DFT results

scheelite-type CaO4W was studied in diffusion Monte Carlo on cohesion (with LDA's fixed nodes), where its DMC cohesive energy equals 6.26 eV/atom.